Simulation summary

| formula | symmetry | case | method | remark | result |
|---|---|---|---|---|---|
| AsGdOZn (100) | P4/nmm | film 5.9 angstroms in thickness | GGA-PBEsol | - | surface energy per unit area 1.08 J/m² |
| ordered Cs₀.₅K₀.₅AgF₃ | I422 | - | GGA-PBEsol | - | electronic DOS in a window of about ±0.4 eV centered on the Fermi energy 0.262 states/eV per atom |
| FrNa₂S₄Sb (100) | I-42m | film 11.0 angstroms in thickness | GGA-PBEsol | - | computed min. direct gap 2.166 eV |
| TiVAl2 | I4/mmm | neutral Ti-on-V antisite, 36-atom cell, from the pure elements | r2SCAN+rVV10 | - | formation energy -0.26 eV |
| Cd₂S₃Zn | Cm | - | GGA-PBEsol | - | computed largest gap near EF 1.243 eV; computed energy gap between occupied and unoccupied states 1.243 eV |
| CuMgSb | Pnma | Sn_Sb, 1 of 16 replaced | r²SCAN | - | electronic DOS in a window of about ±0.4 eV centered on the Fermi energy 0.136 states/eV per atom |
| Hf3Pt2NiAl3 | P31m | - | rSCAN | - | electronic DOS in a window of about ±0.4 eV centered on the Fermi energy 0.325 states/eV per atom |
| PbMn2Cl6 | P-31m | (11-20) surface, 9.7 Å film | SOGGA | - | electron affinity 4.18 eV |
| Cs2ZnSnTe4 | I-42m | - | HSE | - | bulk modulus B0 15 GPa |
| LaPd2Sn2 | C2/m | (100) surface, 8.4 Å film | HSE | - | computed bandgap energy 0.00 eV |
| Ag₆Au₅Sn (001) | Immm | film 6.1 angstroms in thickness | HSE | - | computed bandgap energy 0.00 eV |
| Cd₅PbS₃Te₃ | Cm | V_Cd× (site 4 of 5), 36-atom supercell, referenced to the pure elements | r²SCAN | doubtful | formation energy 2.50 eV |